Crystal	Symmetry	Method	Remark	Mean electron effective mass [m_e]
monoclinic RbK2TlI4	P2/m	r2SCAN	doubtful	0.55